crystal; symmetry; functional; net magnetic moment [μB/atom]
Li₂CdZnP₂; R3m, #160; r2SCAN; 0.00